With rev-vdW-DF2, we obtain for acetone adsorbed on bare cubic TaN(100), distorted (coverage 0.65 per nm², intact) (remark: the thin slab distorts; the surface is metastable, as it has a lower form) a shortest bond from adsorbate O to surface Ta of 1.92 Å.